Computed values

β-CoSn3 by r²SCAN -> states at Fermi level with spin-orbit coupling 0.30 per eV per atom